DFT results

We ran PET-OMat-S (machine-learned potential) on AlGaSb2 (P-4m2, no. 115) and found that its arithmetic mean of the Voigt and Reuss shear moduli is 29.60 GPa, its Young's modulus E in the Hill approximation is 73.70 GPa, its excess enthalpy over a mechanical mixture of F-43m GaSb and F-43m AlSb is 1.881 meV/atom, its polycrystalline Poisson's ratio ν (Hill average) is 0.245, its longitudinal acoustic velocity (polycrystalline average) is 4.324 km/s and its isotropic aggregate VS is 2.514 km/s. When In3AlGa2N6 (Cm, no. 8) is calculated with GFN1-xTB (tight binding), the arithmetic mean of the Voigt and Reuss shear moduli is 37.77 GPa, the Young's modulus E in the Hill approximation is 98.69 GPa and the maximum zone-centre vibrational frequency of the computational cell is 494.8 1/cm. When CsRbBrI (I4/mmm, no. 139) is calculated with PET-OMat-S (machine-learned potential), the arithmetic mean of the Voigt and Reuss shear moduli is 4.25 GPa, the Young's modulus E in the Hill approximation is 11.34 GPa, the maximum zone-centre vibrational frequency of the computational cell is 78.50 1/cm, the excess enthalpy over a mechanical mixture of P4/mmm Cs2BrI and P4/mmm Rb2BrI is 5.984 meV/atom, the polycrystalline Poisson's ratio ν (Hill average) is 0.335 and the longitudinal acoustic velocity (polycrystalline average) is 2.066 km/s. When Al3InP4 (P-43m, no. 215) is calculated with DFT-PBEsol, the arithmetic mean of the Voigt and Reuss shear moduli is 41.52 GPa, the Young's modulus E in the Hill approximation is 106.5 GPa, the excess enthalpy over a mechanical mixture of F-43m InP and F-43m AlP is 8.662 meV/atom, the polycrystalline Poisson's ratio ν (Hill average) is 0.282, the Vickers hardness (empirical model) is 6.270 GPa and the longitudinal acoustic velocity (polycrystalline average) is 6.672 km/s.